We ran r²SCAN+rVV10 on RbLiBrCl (space group Cmcm) and found that its m_e* along a is 0.40 mₑ, its m_e* along c is 0.40 mₑ and its electron mass parallel to the b-axis is 0.42 mₑ. When Ag6InF12 (space group R-3, no. 148) is calculated with r²SCAN, the electron effective mass in the ab plane is 6.8 mₑ and the m_e* along c is 12 mₑ. We ran r²SCAN on K3Ba2OsO6 (space group C2/m, no. 12) and found that its conduction-band effective mass at 15° from [101] is 2.9 mₑ, its conduction-band effective mass at 14° from [10−1] is 3.5 mₑ and its electron mass parallel to the b-axis is 6.2 mₑ. We ran r²SCAN on Na3UNp2S6 (space group C2/m, no. 12) and found that its m_e* along a is 0.38 mₑ, its electron mass parallel to the b-axis is 0.80 mₑ and its conduction-band effective mass normal to the (001) plane is 0.84 mₑ. When MnGe2Cl6 (space group C2/m) is calculated with r²SCAN+U+rVV10, the electron mass parallel to the b-axis is 0.34 mₑ, the electron effective mass m_e* at 21° from the (001) normal is 1.2 mₑ and the conduction-band effective mass at 9° from [101] is 1.4 mₑ. We ran r²SCAN+U on PbNi2F9 (space group C2, no. 5) and found that its electron mass parallel to the b-axis is 1.8 mₑ and its m_e* along a is 6.3 mₑ. We ran r²SCAN+rVV10 on Na2ErScTe4 (space group P2/m) and found that its electron mass parallel to the b-axis is 0.45 mₑ, its electron effective mass m* along a direction tilted 2° from the reciprocal axis a* is 0.64 mₑ and its electron effective mass at 2° from the c axis is 1.1 mₑ. When Cs2MnSnTe4 (space group Fddd, no. 70) is calculated with r²SCAN+rVV10, the m_e* along c is 0.22 mₑ, the m_e* along a is 0.43 mₑ and the electron mass parallel to the b-axis is 0.52 mₑ. We ran r²SCAN+U on CoGeIrO6 (space group P-31c, no. 163) and found that its electron effective mass in the ab plane is 1.2 mₑ and its m_e* along c is 14 mₑ. When BaCu2F8 (space group C2, no. 5) is calculated with r²SCAN, the electron mass 3° off the a-axis is 3.7 mₑ and the electron effective mass m_e* at 3° from the (001) normal is 17 mₑ. We ran r²SCAN+rVV10 on Cs2LiGaCl6 (space group P-3m1, no. 164) and found that its electron effective mass in the ab plane is 0.73 mₑ and its m_e* along c is 2.4 mₑ. When Sr10Mg2Fe3Mo5O30 (space group P-1, no. 2) is calculated with r²SCAN+U, the conduction-band effective mass along the [01−1] axis is 1.3 mₑ and the electron effective mass m* along a direction tilted 28° from the reciprocal axis a* is 38 mₑ.